Calculated properties

Compound; Case; Method; Remark; Result
amorphous SiO2 with 4.1 OH per nm²; "reaction O-H* + Ru(acac)3 → O-Ru(acac)2* + Hacac (Ru(acac)3 = tris(acetylacetonato)ruthenium) at a full inhibitor layer of acetic acid (bound by AcOH + OH* → C2H3O2* + H2O; 3.4 per nm²), less one molecule per cell,, 1.45 nm² cell"; HSE06-D3(BJ)//r²SCAN+rVV10; "not checked against measurements; one patch of a glass that a learned potential made; the slab has a lower form; the top may be a constrained point on the way into the layer"; transition-state energy (relative to the separated reactants) 0.54 eV
hydroxyl-covered β-Ga2O3(010) surface bearing 5.8 terminal and 5.8 bridging OH groups nm⁻²; reaction O-H* + TiCl4 → O-TiCl3* + HCl (first ligand exchange), in-plane supercell area 1.37 nm²; rev-vdW-DF2//r²SCAN+rVV10; "not checked against measurements; other bonds change too"; "reaction energy (from the separated reactants to the separated products) -0.72 eV; reaction energy (from the separated reactants to the adsorbed products, before desorption) -1.16 eV; desorption energy of the gaseous product 0.44 eV"